Compound; Space group; System; Functional; Remark; Result
titanium gallium silicide Ti4Ga3Si5; Cm, no. 8; -; r²SCAN; -; lowest zone-centre optic mode frequency (negative when imaginary) 119.4 cm-1
Ba2La2InGa3Al4; I4mm, no. 107; -; PET-OMat-S (machine-learned potential); -; bulk elastic modulus 30 GPa
InVO4-III; -; [010]–[001] shear strain: +2.25%; GW (G0W0@r2SCAN); -; computed direct gap Eg,dir 5.480 eV
CsTiO6Br; P312, no. 149; at the lattice parameters of CsTiO6I; PBEsol+DMFT; -; "highest long-lived on-site d-electron moment in the paramagnetic (PM) phase 0.000 Bohr magnetons; highest instantaneous on-site magnetic moment of the d electrons 1.141 Bohr magnetons"
cesium rubidium gold antimonide Cs3RbAu2Sb2; Pm, no. 6; -; HSE; -; computed energy gap 1.61 eV
LiSb3O4F2; Amm2, no. 38; -; AK13; -; "average high-frequency dielectric constant 3.646; zero-frequency electronic refractive index (directional average) 1.909"
lanthanum bismuth oxide La3BiO6; R-3, no. 148; -; HSE; -; computed energy gap 3.87 eV
Ti-Ir-Rh-In compound TiIrRhIn; I-4m2, no. 119; -; GGA-PBEsol; -; bulk elastic modulus 216 GPa
Sr-Ru-Ir compound Sr8RuIr3; Pm-3m, no. 221; under uniaxial strain of +1% in the [111] direction; HISS; -; "mean density of states in a window of roughly ±0.4 eV centred on EF 0.593 states/eV per atom; energy difference ΔE with respect to the unstrained lattice 0.144 meV atom⁻¹; σ (uniaxial, tension positive) 0.161 GPa"
Rh2In2Sn; P-3m1; -3% biaxial strain in the (0001) plane; r²SCAN; without LO-TO splitting; highest phonon wavenumber at q = 0 (without LO–TO splitting) 223 cm-1
Ta-Nb-Cu-Al compound TaNbCuAl3; R3m, no. 160; -; vdW-DF3-opt2; -; V/N 14.9 Å^3/atom
sodium thorium phosphide Na2ThP2; P-3m1, no. 164; -; RS-DDH; -; computed energy gap 2.06 eV
Zr-Cu-Al compound Zr2CuAl; Pmmm, no. 47; -; RPA@r2SCAN; -; enthalpy of formation -0.25 eV atom⁻¹
Mn-Nb-Pt compound MnNbPt2; P4/mmm, no. 123; -; PBEsol+DMFT; -; computed energy gap 0.00 eV
Sr2Co2OSe2F2; I4/mmm; at 12 GPa; r²SCAN; doubtful; mean density of states in a window of roughly ±0.2 eV centred on EF 0.247 states/eV per atom
IBr3; P-1; -; rVV10; -; V/N 34.6 Å^3/atom
NaLi2BiI6; R3; -1.5% biaxial strain in the (0001) plane; DD-RSH-CAM+SOC; -; computed direct gap Eg,dir 2.917 eV
In3GaP3As; Pm, no. 6; -; r2SCAN50; -; computed energy gap 3.43 eV
strontium chromium oxide Sr3Cr2O6; I4/mmm, no. 139; -; r2SCAN+rVV10; -; magnetization M 0.55 μB/atom
BaZn2GaSi; I4mm; -; r2SCAN+SOC; -; mean density of states in a window of roughly ±0.2 eV centred on EF 0.310 states/eV per atom
K2Al2SeS3; P1, no. 1; -; r²SCAN; -; enthalpy of formation -1.45 eV atom⁻¹
ZrSe3; P21/m; -; LDA; doubtful: it includes the strain energy of another functional's geometry; enthalpy of formation -1.09 eV atom⁻¹
LaYO3; P-6m2; -; GGA-PBEsol; without LO-TO splitting; highest phonon wavenumber at q = 0 (without LO–TO splitting) 608 cm-1
lithium rhodium sulfide LiRhS2; P-3m1, no. 164; -; r2SCAN+D3(BJ)-ATM; -; directional harmonic mean hole mass ⟨1/mh*⟩⁻¹ 1.212 m₀